Computed values

Within r²SCAN+U, Nb3V(PO4)6 (space group P1, triclinic) is found to have an average Bader volume of Nb of 8.8 Å3, an average Bader volume of V of 7.8 Å3, an average Bader volume of P of 2.8 Å3 and an average Bader volume of O of 16.4 Å3.
Within r²SCAN, YTiN2 (space group R-3m, rhombohedral) is found to have an average Bader volume of Y of 12.3 Å3, an average Bader volume of Ti of 8.3 Å3 and an average Bader volume of N of 13.2 Å3.
Within r²SCAN+rVV10, C13H8AgF3N4O3S2 (space group P-1) is found to have an average Bader volume of Ag of 22.2 Å3, an average Bader volume of C of 9.3 Å3, an average Bader volume of O of 18.0 Å3, an average Bader volume of N of 13.4 Å3, an average Bader volume of H of 5.7 Å3 and an average Bader volume of S of 13.9 Å3.
Within r²SCAN+rVV10, Ag2GaGeSe4 (space group I-4, tetragonal) is found to have an average Bader volume of Ag of 23.6 Å3, an average Bader volume of Ga of 15.1 Å3, an average Bader volume of Ge of 19.7 Å3 and an average Bader volume of Se of 30.6 Å3.
Hf2GaAl5 (space group Pbam, orthorhombic) was studied in r²SCAN, where its average Bader volume of Hf equals 16.6 Å3, its average Bader volume of Ga equals 19.8 Å3 and its average Bader volume of Al equals 16.1 Å3.
Within r²SCAN+rVV10, CeBr2Cl2 (space group P2/c, monoclinic) is found to have an average Bader volume of Ce of 18.4 Å3, an average Bader volume of Br of 39.8 Å3 and an average Bader volume of Cl of 32.7 Å3.
Ru2Si (space group I4/mmm, tetragonal) was studied in r²SCAN, where its average Bader volume of Ru equals 14.9 Å3 and its average Bader volume of Si equals 8.8 Å3.
WCrCoIr (space group Pmmm, orthorhombic) was studied in r²SCAN, where its average Bader volume of W equals 14.0 Å3, its average Bader volume of Cr equals 9.6 Å3, its average Bader volume of Co equals 11.2 Å3 and its average Bader volume of Ir equals 17.8 Å3.
Sr9Sn3N2 (space group P-3m1, trigonal) was studied in r²SCAN, where its average Bader volume of Sr equals 22.5 Å3, its average Bader volume of Sn equals 62.5 Å3 and its average Bader volume of N equals 20.0 Å3.
Within r²SCAN, SrCuScS3 (space group C2/m, monoclinic) is found to have an average Bader volume of Sr of 17.7 Å3, an average Bader volume of Cu of 14.4 Å3, an average Bader volume of Sc of 10.2 Å3 and an average Bader volume of S of 26.7 Å3.
Within r²SCAN, CaPd4Ge2 (space group P4_2/mnm, tetragonal) is found to have an average Bader volume of Ca of 13.4 Å3, an average Bader volume of Pd of 18.5 Å3 and an average Bader volume of Ge of 16.4 Å3.
RbAgPu2S4 (space group Cmcm, orthorhombic) was studied in r²SCAN+rVV10, where its average Bader volume of Rb equals 26.0 Å3, its average Bader volume of Ag equals 19.3 Å3, its average Bader volume of Pu equals 20.8 Å3 and its average Bader volume of S equals 29.0 Å3.